Computed values

Crystal	Space group	Functional	Result
Rb2MgV3F12	C2/m	HSE06 hybrid DFT	calculated Eg (one spin channel) 8.00 eV
Gd3YFe4O12	Pm	r²SCAN+U	electron DOS effective mass 3.8 m_0; effective DOS Nc (T = 300 K) 1.8e+20 per cm³; ΔE to next CB (same spin) 0.01 eV; spin splitting between the conduction band edges 0.01 eV; hole effective mass mp* 2.4 m_0; mh* (DOS) 2.7 m_0
Rh4Ir2Pt3	C2/m	r2SCAN meta-GGA	bulk modulus 298 GPa
ScTa2Ru2	Cmcm	r2SCAN meta-GGA	Vzz at the Sc nucleus 1.55 ×10²¹ V/m²; quadrupole asymmetry parameter for scandium 0.87; absolute value of the nuclear quadrupole coupling constant of scandium 8.26 MHz; highest Sc NQR frequency 1.63 MHz
Ba2PdZn3Ge4	P-4m2	r2SCAN meta-GGA	Ba 5d projected DOS at the Fermi level (states/eV per Ba atom) 0.38; Pd 4d projected DOS at the Fermi level (states/eV per Pd atom) 0.39; Zn 3d projected DOS at the Fermi level (states/eV per Zn atom) 0.014; Ge 4s projected DOS at the Fermi level (states/eV per Ge atom) 0.040; Ge 4p projected DOS at the Fermi level (states/eV per Ge atom) 0.48
Cs2TlBiO4	I-4	r2SCAN meta-GGA	Vzz at the O nucleus 9.51 ×10²¹ V/m²; quadrupole asymmetry parameter for oxygen 0.19; absolute value of the nuclear quadrupole coupling constant of oxygen 5.89 MHz; highest O NQR frequency 1.75 MHz
Sc4FeAu3	P4/mmm	r2SCAN meta-GGA	average volume per atom 18.7 Å^3/atom
Na3Pm3HfS8	R-3m	r²SCAN+rVV10	electron effective mass in the ab plane 0.45 m_0; c-axis electron effective mass 1.8 m_0